Computed values

Crystal	Symmetry	Case	Method	Remark	Result
exchange reaction SiH2Cl2(g) + AlH3(g) → SiH3Cl(g) + AlH2Cl(g)	-	-	PBE0-D3(BJ)//ωB97X-D3(BJ)	not checked against measurements	Δ‡H at 298 K (singlet PES, referenced to separated reactants) -12.7 kJ/mol
CHCH(C)O on the (211) surface of iridium	-	-	optB88-vdW//rev-vdW-DF2	the same calculation in rev-vdW-DF2 missed its lab check	formation energy w.r.t. CH4(g) + H2O(g) + H2(g) 3.62 eV
HfAl2O5 with an amorphous structure	-	reaction Hf-O + H2O → Hf-OH + H-O of one molecule with one Hf-O bond, for cleavage of one typical Hf–O bond of length 2.08 Å, Hf center bound to 7 O, departing O bound to 1 Al and 3 Hf, angles at O of 100°, 100° and 115° to the bond	PBE0-D3(BJ) on r2SCAN+rVV10 geometries	a learned potential made the glass; the molecule falls apart with no barrier; the attacked bond doesn't fully break	theoretical product-state energy gap of the cell at the Gamma point 6.52 eV
Si (elemental silicon)	Fd-3m	(111) coherent twin boundary, 3% compressive strain normal to the plane, including the work done against the constant normal stress	r2SCAN	not checked against measurements	planar fault energy 32.8 mJ/m²
Ru(tmm)(CO)2 adsorbed on Ru(0001) precovered with 9.8 O per nm²	-	1.02 nm² cell, tmm: trimethylenemethane	rev-vdW-DF2	-	net adsorbate charge (Bader partitioning of the electron density) 0.08 e; work function shift upon adsorption -1.02 eV; wavenumber of the stiffest harmonic adsorbate mode 3159 cm^-1
CoSi2 (cobalt disilicide)	Fm-3m	random substitution of silicon by phosphorus, 5.8 defects per 100 lattice sites, i.e. 9% of the Si sublattice	PBEsol	-	ρ 5.15 g cm⁻³; (V − V_perfect)/V_perfect at equal number of lattice sites (uncertainty ≥ 0.5 pp) -0.7 %
CCHCHCCHC adsorbed on Rh(111) already carrying 4.0 N adatoms per square nanometre	-	supercell area of 1.01 nm²	rev-vdW-DF2	the layer rearranges into a higher form than its reference, and a lower one may exist	net adsorbate charge (Bader partitioning of the electron density) -0.70 e; work function shift upon adsorption -0.76 eV; wavenumber of the stiffest harmonic adsorbate mode 3064 cm^-1
interstitial O in a stack of amorphous HfO2 and amorphous SiO2 between TiN(001) electrodes with 1.7 more O per nm²	-	3.2 Å inside the electrode from interface 1 (with the amorphous HfO2), 8.6×10¹³ per cm²	r2SCAN	one site in one model; not checked against measurements	ΔEf at the gate-electrode Fermi level, O2 molecules as reference 1.53 eV
gaseous SiH3(OtBu)⁺	-	doublet, cation of: (tert-butoxy)silane	ωB97X-D3(BJ)	-	zero-point energy 4.076 eV
NiAl (nickel monoaluminide)	Pm-3m	W incorporated on the Al sublattice (W(Al))	LAK + defect scattering theory	not checked against measurements	specific residual resistivity (dilute limit) 13.2 μΩ cm per at.%
polar orthorhombic (Pca21) HfO2	-	stress-free	LDA	-	direction-averaged clamped-strain static permittivity 21.1; clamped static relative permittivity along a (long axis) 19.0; strain-clamped static dielectric constant εbb 23.5; ε33^S (static, polar axis c) 20.9
adsorbed CH3OH on the Ru/Si-terminated (110) surface of CsCl-type RuSi	-	-	detailed balance with unit sticking on optB88-vdW//rev-vdW-DF2	the same calculation in rev-vdW-DF2 missed its lab check on binding energies	log10(kd/s⁻¹) for desorption at 200 °C 10.3; log10(kd/s⁻¹) for desorption at 300 °C 11.3; log10(kd/s⁻¹) for desorption at 400 °C 11.9
alpha-aluminum(III) oxide	R-3c	Br incorporated on the O sublattice (Br(O)), N↑ − N↓ equivalent to 1 μB at q = 0 and 0 μB at q = -1	HSE06	one charge is never the lowest (negative U)	(−/0) defect level above the top of the valence band 7.23 eV; (−/0) defect level below the bottom of the conduction band 0.88 eV
amorphous SiO2 with 4.1 OH/nm²	-	reaction O-H* + HfCl4 → O-HfCl3* + HCl at a full inhibitor layer of butanoic acid (bound by nPrCOOH + OH* → C4H7O2* + H2O; 3.4 per nm²), less one molecule per cell,, surface cell area 1.45 nm²	r2SCAN+rVV10	an unconfirmed saddle; one patch of a glass that a learned potential made; the slab has a lower form	reacting H-Cl distance at the transition state 1.47 Å; reacting Hf-O distance at the transition state 2.08 Å; minimum reacting O-H separation at the transition state among 3 1.06 Å; rTS(O–H), longest of 3 reacting contacts 1.39 Å; reacting Hf-Cl distance at the transition state 2.76 Å
bilayer H-MoTe2 at 0° twist with one layer sliding from the AbA BcB to the AbA CaC configuration	-	out-of-plane pressure of 8 GPa, stacking labeled bottom to top, anions in uppercase	rev-vdW-DF2	not checked against measurements	a (constrained to the monolayer lattice constant aML) 3.523 Å; change in electrostatic potential difference across the slab (vacuum above minus vacuum below) 257.2 mV; switchable vertical polarization in 2D (half the absolute difference in areal dipole density between the two states) 1.138 pC/m; 2D elastic tensor component C11 of one layer 88.5 N/m; 2D elastic tensor component C12 of one layer 19.6 N/m
cubic diindium trioxide	-	Mo incorporated on the In sublattice (Mo(In)), In site with C2 symmetry, charge state +3, free-carrier scattering neglected, defect concentration 1 × 10²⁰ cm⁻³	r2SCAN + T-matrix and Boltzmann transport	this method missed its lab check on dopants that give free carriers; the defect's scattering is probably a little low	phonon thermal conductivity kph at 300 K for a Casimir length of 20 nm 3.22 W/m·K; phonon thermal conductivity kph at 300 K for a Casimir length of 100 nm 5.14 W/m·K; phonon thermal conductivity kph at 300 K for a Casimir length of 1000 nm 8.62 W/m·K